[PBEsol on HSE06 geometries] α-aluminum(III) oxide (R-3c), yttrium incorporated on the aluminum sublattice neighboring lanthanum incorporated on the aluminum sublattice, charge +1, spin 1/2, about C1 symmetry, nucleus: Al with 6 O at 1.84 to 1.97 Å, 1.87 Å from the atom with the most spin: ²⁷Al quadrupolar coupling constant = 2.33 MHz, site spin magnetisation (Voronoi-cell integration) = -0.003 electrons
[r2SCAN on HSE06 geometries] wurtzite AlN (P63mc), Ge on Al's site next to Ge on Al's site, charge -1, spin 1/2, about Cs symmetry, nucleus: Al with 4 N at 1.87 to 1.89 Å, 3.24 Å from the atom with the most spin, mean of 2 alike (remark: this charge is never the stable one): ²⁷Al quadrupolar coupling constant = 1.66 MHz, site spin magnetisation (Voronoi-cell integration) = 0.012 electrons